rev-vdW-DF2 predicts that Zn_3/β-Si3N4(10-10) with surface NH2 and NH densities of 4.5 and 4.5 nm⁻², respectively (minimum-energy configuration found, non-reacted with the surface) (remark: the same calculation in r2SCAN+rVV10 missed its lab check) has a per-atom dissociation energy of the supported cluster into isolated adatoms of 0.04 eV, a detachment energy of one atom to an isolated adatom of 0.07 eV, an energy per atom relative to the bulk metal of 0.86 eV and a cohesive energy per atom of the adsorbed cluster, including its bonding to the surface, vs. free atoms (positive = bound) of 0.24 eV. r2SCAN+rVV10 predicts that the clean GaN(10-10) surface with an adsorbed Nb_3 cluster (minimum-energy configuration found, non-reacted with the surface) (remark: this method missed its lab check; the intact adatom is only metastable; the flat form isn't level) has a per-atom dissociation energy of the supported cluster into isolated adatoms of 0.34 eV.